Formula	Space group	Case	Theory	Remark	E_vac − E_CBM [eV]	observed
(0 0 1) monoclinic zirconia surface	-	10.4 Å thick layer	PBE	-	3.42	ZrO2 (phase not stated): electron affinity 2.4 eV
GST124	R3m, No. 160	nanosheet, layer count 1	rev-vdW-DF2	doubtful	4.38	-
MoW2S6	Cm, No. 8	nanosheet, layer count 1	HSE06@PBE	-	3.75	-
(0 1 0) InAl3As4 surface	Cm, No. 8	10.2 Å thick layer	LDA	-	4.52	-